DFT results

compound, space group, case, method, remark, ionization potential (IP) of the highest occupied state [eV]
InAs, F-43m, "(100) surface, 18.3 Å slab, with a stepped cut in a cell of 6.11 × 6.11 Å", r2SCAN meta-GGA, "the clean faces are a reconstruction, which may need heat to form; may depend on the slab's thickness; may be a surface state", 4.91
(10-10) HfS2 surface, P-3m1, "1T polytype, 15.7 Å slab, with a stepped cut in a cell of 3.63 × 11.75 Å", r2SCAN+rVV10, may depend on the slab's thickness; may be a surface state, 7.05